Calculated properties

At the RPBE//r²SCAN+rVV10 level, the etch step (*Si)GeCl3 → *SiCl + GeCl2(g) (GeCl2 leaving; once the site has reacted with 2 HCl) on chlorine-passivated Si0.5Ge0.5(100)-2×1 surface with a single Cl bonded to every dimer atom (Ge center with initial d(Ge–Cl) = 2.15, 2.15, 2.15 Å and d(Ge–Si) = 2.43 Å, breaking both the 2.15 and 2.43 Å bonds, cell area 1.22 nm²) (remark: r2SCAN+rVV10 missed its lab check on desorption; includes the strain of a crowded layer; may include the relief of strain in an etched pit; one random arrangement of the alloy) shows a reaction energy (products separated) of -1.36 eV and a desorption energy of the gas-phase product of -0.28 eV.
According to HSE, the B_Si–Te_Si center in diamond cubic Si (charge 0, spin 1/2, about Cs symmetry, nucleus: Si with 4 Si at 2.36 Å, 5.8 Å from the atom with the most spin, mean of 2 alike) (remark: the cell is far too small for this state; sensitive to the k-mesh; the isotropic part lacks core polarization) has a smallest-magnitude principal value of the ²⁹Si hyperfine tensor of -20.7 MHz, a ²⁹Si principal hyperfine coupling constant (intermediate in magnitude) of -20.8 MHz and a ²⁹Si principal hyperfine coupling constant of largest magnitude of -21.5 MHz.
At the DD-r²SCAN level, the point defect Va_Zr in ZrSiO4 in I4_1/amd (N↑ − N↓ equivalent to 1 μB at q = -1 and 0 μB at q = -2) (remark: one charge is never the lowest (negative U); such values missed their lab check) shows a luminescence band width at 0 K for capture of an electron by the defect with charge -1 of 0.69 eV.
At the HSE06-D3(BJ)//r²SCAN+rVV10 level, the etch step (*O)3SiH + HF(g) + H2O(g) → (*O)2SiHF + *OH + H2O(g) (HF breaking the Si-O back bond, with H2O as the proton's relay) on α-cristobalite SiO2(101) at 4.9 Si-H groups/nm² (computational cell spanning 1.63 nm² in the surface plane) shows an E_LUMO of the reacted slab (E_vac = 0, any gas product removed) of -0.65 eV.
According to harmonic transition-state theory on optB88-vdW//rev-vdW-DF2, the reaction Ru(EtCp)(dmpd)* → Ru(cyclo[C(CH2CH3)CCHCHCH])(dmpd)* + H* on Ru(10-15) precovered with 5.9 NH per nm² (1.69 nm² cell, dmpd: 2,4-dimethylpentadienyl) (remark: the same calculation in rev-vdW-DF2 missed its lab check on clean surfaces' barriers; the layer rearranges into a higher form than its reference, and a lower one may exist; the search may have missed a lower arrangement of the layer; may be too fast, as any rise to the separated fragments isn't counted) has a log10 of the rate constant of the forward reaction in s⁻¹ at 200 °C of 2.3, a log10 of the rate constant of the forward reaction in s⁻¹ at 300 °C of 4.1, a log10 of the rate constant of the forward reaction in s⁻¹ at 400 °C of 5.4 and a log10(reaction probability per collision from the gas) at 300 °C, site blocking by the layer ignored of 0.0.
According to rev-vdW-DF2, the reaction SiH3CH3* → CH3* + SiH3* on Ni-terminated δ-Ni2Si(100) (axes b < a < c) precovered with 5.7 CO per nm² (1.05 nm² of surface per periodic cell) (remark: not checked against measurements; the layer rearranges into a higher form than its reference, and a lower one may exist) has a ΔE_r (each adsorbed species calculated separately) of 0.37 eV.
According to rev-vdW-DF2, HF adsorbed on Rh(111) precovered with 9.9 F per nm² (1.01 nm² cell) (remark: this method missed its lab check on clean surfaces; an adsorbed state may be short-lived; it binds differently on the clean surface) has a ΔΔE_ads vs. clean surface (positive = weaker binding) of -0.55 eV.
According to PBEsol on rescaled r²SCAN geometries, He_i migration in TaN in P-62m (remark: not checked against measurements) has a [001] migration barrier ΔE_mig without zero-point vibrational energy (ZPVE) of 0.14 eV and an activation energy for migration parallel to [001] including r2SCAN zero-point energy of 0.09 eV.
According to harmonic transition-state theory on r²SCAN+rVV10//rev-vdW-DF2, the reaction Si3H8* → SiH3SiHSiH3* + H* on Ni/Si-terminated NiSi(111) with 1.9 dmap (1-dimethylamino-2-propoxide) per nm² preadsorbed (1.54 nm² cell, dmap: 1-dimethylamino-2-propoxide) (remark: the same calculation in rev-vdW-DF2 missed its lab check on clean surfaces' barriers; an adsorbed state may be short-lived; it may split as it lands; the layer has a lower arrangement that the search missed) has a log10 of the rate constant of the forward reaction in s⁻¹ at 200 °C of 11.1, a log10 of the rate constant of the forward reaction in s⁻¹ at 300 °C of 11.2 and a log10 of the rate constant of the forward reaction in s⁻¹ at 400 °C of 11.2.
At the HSE level, F on O's site next to Y on Hf's site in HfZrO4 in Pc (polar orthorhombic phase, Hf and Zr in alternate (001) planes, charge -1, spin 1/2, on the O site with 1 Hf and 2 Zr at a mean 2.11 Å, about C1 symmetry, nucleus: Zr with 7 O at 2.07 to 2.21 Å, 3.31 Å from the atom with the most spin) (remark: not checked against measurements; this charge is never the stable one) shows a quadrupolar coupling constant of ⁹¹Zr of 12.1 MHz and a η_EFG of 0.63.
According to G0W0@ωB97X-D3(BJ)//ωB97X-D3(BJ), gaseous AlF3(thf) (name: trifluoro(tetrahydrofuran)aluminium) (remark: not checked against measurements) has a BE of occupied level 20 (levels counted from the highest, degeneracies grouped) of 35.0 eV and a BE of occupied level 21 (levels counted from the highest, degeneracies grouped) of 35.1 eV.
According to r²SCAN, an O atom (bonded to 3 Ga; 2.67 Å from the defect) at an O vacancy holding two H (charge +2; as one H on metal and a hydroxyl; the missing O was bonded to 2 Ga and 1 Zn; nearest metals Ga at 1.8 Å, Ga at 1.9 Å, Zn at 2.6 Å, Ga at 2.9 Å and Ga at 3.7 Å) in a-InGaZnO (In:Ga:Zn = 1:4:1) (remark: not checked against measurements; a learned potential made the glass; without the cell's charged background, about 0.2 eV higher per unit of positive charge; with the core hole its sign may differ) has an initial-state contribution to the O 1s binding energy shift from the average over O atoms in the defect-free film of 0.91 eV and an initial-state O 1s core-level binding energy shift relative to the same atom in the defect-free structure of 0.13 eV.
At the HSE level, the point defect Ce_Hf in HfSiO4 in I4_1/amd (remark: not checked against measurements) shows a luminescence band width at 300 K for capture of a hole by the defect with charge -1 of 0.72 eV.
According to ωB97M-V/SMD//B3LYP-D4, the aqueous cleavage of the Zr-O bond of Zr(OSiH3)2(OH)-OSiH3 (a cluster model of a silicate of Zr) by water (hydrolytic cleavage in neat water with 3 additional explicit waters) (remark: this method missed its lab check; the change with temperature is unreliable; the metal has fewer neighbors than in many solids, so may react far more easily than its film; the metal may hold too few waters; ωB97M-V's barriers on metals are below measured ones; forms with a further bridge, which can be much lower, were left out) has a Gibbs energy of activation at 80 °C taken as the largest increase from the reactants or any preceding minimum of 53.1 kJ mol⁻¹, a log10 of the reaction rate per bond in 1/s from the Eyring equation for pure water at 80 °C of 5.0, a Gibbs energy of activation at 160 °C taken as the largest increase from the reactants or any preceding minimum of 54.7 kJ mol⁻¹ and a log10 of the reaction rate per bond in 1/s from the Eyring equation for pure water at 160 °C of 6.4.
According to HISS, a P vacancy near the interface of pseudomorphic In0.5Ga0.5As on InP(001) (2.3 Å into the InP from interface 1) (remark: one site in one model; one charge is only metastable; the same calculation in HSE06 missed its lab check) has a +3/+1 trap level above the In0.5Ga0.5As valence band edge of -0.05 eV, a +2/+1 trap level above the In0.5Ga0.5As valence band edge of -0.24 eV and a +1/0 trap level above the In0.5Ga0.5As valence band edge of 0.89 eV.
At the B3LYP-D4/C-PCM level, the fourth transition state in the aqueous cleavage of the Si-O bond of Si(NH2)2(OH)-OSiH3 (a cluster model of silicon oxynitride) by F⁻ with NH4⁺ (3 further explicit waters, etchant at 1 mol/L, its parts already together, associative path; at this point: Si-O breaks) shows an interatomic distance r(Si-O) for the bond to the departing group of 2.627 Å and an unsigned wavenumber of the imaginary mode of 150 1/cm.
At the HSE level, a Si dangling bond (backed by two Si and one O) with added O near the interface of HfSiO4 on Si(001) (0.6 Å deep in Si, interface 2, bottom Si(001)/HfSiO4 interface) (remark: one site in one model; the passivant also bonds to other atoms) shows a net magnetic moment (spin only) in charge state -1 of 0.00 μB, a nearest-neighbor distance of the O atom, to Si, charge state -1 of 1.637 Å and an intrinsic atomic orbital charge, O atom, q = -1 of -0.89 e.
At the RPBE//r²SCAN+rVV10 level, the reaction Sn* + F* + CF3COOH(g) → Sn(CF3COO)* + HF(g) at a top Sn atom (originally bonded to 5 O and 1 F) on fluorinated rutile SnO2(110) slab with 9.3 surface F per nm² (simulation cell with a 1.29 nm² cross-section parallel to the surface) (remark: not checked against measurements; sensitive to the slab's thickness) shows an energy of reaction for ligand uptake of 0.54 eV.
According to r²SCAN, Cd diffusion via vacancies in NiSi2 in Fm-3m (occupying the Si lattice site, associated with a missing Si atom) (remark: not checked against measurements; an upper bound; activation energies built on it missed their lab check) has a migration barrier in all three dimensions of 1.23 eV and a highest transition-state energy among the impurity hops, referenced to the ground-state impurity–vacancy complex of 0.49 eV.
At the HSE level, the Ga_Zr–N_O center in monoclinic ZrO2 in P2_1/c (ground-state structure at each charge state q) (remark: not checked against measurements) shows a relaxation volume in charge state +4 with the Fermi level at the valence band maximum of 8.8 Å^3, a relaxation volume of the defect with charge +4, electron chemical potential at the CBM of 6.5 Å^3, a change in formation energy per unit tensile biaxial strain in the (001) plane for charge state +4 with the Fermi level at the valence band maximum of -47 meV/% and a dE_f/dε (uniaxial stress ∥ [100], tensile ε > 0, q = +4, E_F = E_VBM) of 49 meV/%.
According to r²SCAN molecular dynamics, one impact of a neutral 25 eV Ar atom on adsorbate-free Al(100) (normally incident, aimed 1.06 Å from one top-layer Al atom and 1.96 Å from another, substrate temperature 0 K, depths relative to the highest substrate atom, negative above it) (remark: one trajectory, not a mean) has an E_kin of the slab at 36 fs of 9.56 eV, an E_kin of the slab at 49.9 fs of 9.79 eV, an E_kin of the slab at 131.7 fs of 5.64 eV, an E_kin of the slab at 201.9 fs of 4.24 eV, an E_kin of the slab at 229.1 fs of 4.37 eV and an E_kin of the slab at 283.7 fs of 3.80 eV.
According to ωB97M-V/SMD//B3LYP-D4, the cleavage of the Si(OH)F-Si backbond by NH2O⁻ in water on an edge of the H-capped Si10 cage model of Si(100) (plus 3 explicit H2O, etchant conc. 1 M, proceeding associatively) (remark: this method missed its lab check) has a G_rel of the product complex (25 °C, reference: infinitely separated reactants) of -113.4 kJ mol⁻¹.
According to HSE06 on r²SCAN geometries, a Zn atom (bonded to 4 O at 1.95 to 2.02 Å) in amorphous ternary oxide containing indium and zinc in a mole ratio of 1 to 5 (sample 3, generated by quenching, no defect introduced) (remark: such values missed their lab check; a learned potential made the glass) has a ⁶⁷Zn NQCC (C_Q) of 12.6 MHz.
At the ωB97M-V/SMD//B3LYP-D4 level, the scission of the Si-N bond of Si(OH)2F-NHSiH3 (a Si3N4 model cluster) by H2PO4⁻ in aqueous solution (plus 3 explicit H2O, etchant conc. 1 M, proceeding associatively) (remark: this method missed its lab check) shows a G_rel of the product complex (25 °C, reference: infinitely separated reactants) of -25.4 kJ mol⁻¹.
According to HSE, the Mg_Si–P_C center in 4H-SiC (4H polytype, charge 0, spin 1/2, on the quasi-cubic site of C and the quasi-cubic site of Si, about Cs symmetry, nucleus: Si with 4 C at 1.87 to 1.91 Å, 1.88 Å from the atom with the most spin) has an integrated spin magnetization in the atom's Voronoi volume of 0.008 electrons, a net s-electron spin within the atom's projector augmented-wave sphere of -0.003 electrons, a site-projected net spin of p character (PAW sphere) of -0.006 electrons and an atomic d spin population ρ_d (PAW sphere) of 0.011 electrons.
According to r²SCAN on HSE06 geometries, the Al_Hf–Al_Hf center in m-HfO2 (charge -1, spin 1/2, about C1 symmetry, nucleus: Al with 6 O at 1.87 to 2.03 Å, part of the defect, 1.92 Å from the atom with the most spin) (remark: this charge is never the stable one) has a ²⁷Al C_Q of 3.36 MHz and an integrated spin magnetization in the atom's Voronoi volume of -0.007 electrons.
According to rev-vdW-DF2, SiF2CH3* dissociation into CH3* and SiF2* on Pt(111) has a length of the breaking C-Si bond in the transition state of 2.02 Å, an imaginary frequency of the transition state (magnitude, rigid slab) of 108 1/cm, a net Bader charge on the adsorbate in the activated complex of 0.62 e and a zero-point energy contribution to the forward activation barrier of -0.04 eV.
According to rev-vdW-DF2, the reaction Ir(MeCp)(cod)* → Ir(MeCp)* + cod* on Ir(111) precovered with 5.6 CO per nm² (1.61 nm² cell, cod: 1,5-cyclooctadiene) (remark: this method missed its lab check on clean surfaces' barriers; a lower path, on which other bonds change too, may exist; DFT didn't follow the whole path; the clean surface's value is doubtful) has a ΔE_a,app (covered − clean), with gas-phase reference states of 0.49 eV.
According to r²SCAN, C on Si's site near the interface of nitrided SiO2 on the polar faces of 4H-SiC (0.7 Å into the 4H-SiC from interface 1, the Si face, (0001), of 4H-SiC against nitrided SiO2, at a site bonded to 3 C + 1 N, Fermi level at the VBM of 4H-SiC, against graphite and Si) (remark: one site in one model; not checked against measurements) has a defect formation energy in charge state +1 of 4.73 eV, a defect formation energy in charge state 0 of 4.83 eV, a defect formation energy in charge state -1 of 7.29 eV and a defect formation energy in charge state -2 of 10.05 eV.
According to PBE0-D3(BJ) on r²SCAN+rVV10 geometries, one Ar atom in a-La2Si2O7 (at one cell's bottleneck, in a ring of 2 La, 2 Si and 4 O atoms, centred 1.89 Å from the nearest atom of the undisturbed glass, closest contact Ar to O 2.49 Å) (remark: not checked against measurements; a learned potential made the glass; bonds of the glass change) has a permeation barrier (highest point on the lowest-barrier path through the glass, relative to the free gas) of 2.86 eV and an overall diffusion barrier along the optimal minimum-energy path (MEP) through the glass, referenced to the lowest-energy site of 2.32 eV.
According to DFT-LDA, a parallel bilayer of GaSe-type AlS on GaS in AbbA AbbA stacking (stacking order: bottom → top, anions: uppercase, in-plane lattices: strained to match) (remark: not checked against measurements) has an energy referenced to the AbbA BccB configuration of 47.95 meV per unit cell, a vertical separation between the closest atomic planes of neighboring layers of 3.713 Å and a potential step (top vacuum minus bottom vacuum) of 9.7 mV.
At the HSE06 on r²SCAN+rVV10 geometries level, erbium-doped ZrO2, monoclinic P21/c polymorph, 6.25% cation-site substitution, 1.56% of O sites vacant as compensation (epitaxial constraint: polar phase (111), biaxial strain +2%, orientation of lowest energy for this phase, 1 SQS, Zr30Er2O63) (remark: not checked against measurements) shows an energy relative to the polar o-phase (Pca2_1) film of -4.8 meV per formula unit.